Simulation summary

According to DFT-PBEsol, a thin film exposing the (001) face of ZrSb (roughly 8 angstroms thick) has a work function φ of 3.98 eV.